crystal, symmetry, case, measured, functional, result
orthorhombic CuIrLa, Imma, -, -, HISS+SOC, volume 18.4 A^3/atom
rhombohedral PdCo5Fe, R3m, -2.4% uniaxial strain parallel to [11-20], -, PET-OMat-S (machine-learned potential), "E(ε) − E(0) 4.693 meV atom⁻¹; σ (uniaxial, tension positive) -5.689 GPa"
tetragonal tungsten monoboride, -, -, "density = 15.2 g/cm³ (298 K), a = 3.12, c = 16.93 Å (Bg)", DFT (r2SCAN), D_calc 15.63 g/cm3; mean distance to the closest neighbouring atom 2.102 angstrom; unit cell dimension a 3.129 angstrom; length of lattice vector c 16.89 angstrom; average of the 7 shortest interatomic distances from the W site 2.348 angstrom
alpha-AgGaO2, R-3m, -, "AgGaO2 (β, cristobalite structure, Pna21): band gap = 2.18 eV", DFT (LDA), calculated minimum vertical band gap 1.880 eV
tetragonal BAlPSb, P-4m2, -, -, DFT (r2SCAN), volume 19.4 A^3/atom
IrNiCu3Al5, P4mm, -, -, hybrid DFT (HSE06), formation enthalpy -0.51 eV/atom
TiNb2, Cmcm, -, -, DFT (r2SCAN), unit cell dimension a 3.342 angstrom; lattice parameter b 13.10 angstrom; length of lattice vector c 4.840 angstrom; D_calc 7.327 g/cm3; mean distance to the closest neighbouring atom 2.712 angstrom; shortest Ti–X distance (X in the first shell) 2.756 angstrom
trigonal Ge3Si2C, P3m1, -3% uniaxial strain parallel to [0001], -, hybrid DFT (HSE06), density of states within about 0.4 eV of the Fermi energy 0.055 states/eV per atom
tetragonal CoNi4La2Si3, P-4m2, -, -, DFT (PBEsol), density of states within about 0.2 eV of the Fermi energy 0.909 states/eV per atom; electron spin polarization in an energy window around EF -22.35 %; maximum local spin moment 1.572 μ_B
monoclinic Rb3K3H4Cl2, C2, -, -, DFT (PBEsol), total (electronic + ionic) dielectric constant 9.2
tetragonal Al5NiRu5Nb, I-4m2, -, -, optB86b-vdW, volume 13.6 A^3/atom
trigonal Cd3MgSSe3, P3m1, "(0001) biaxial strain, ε = -4.5%", -, BLYP, calculated energy band gap 0.82 eV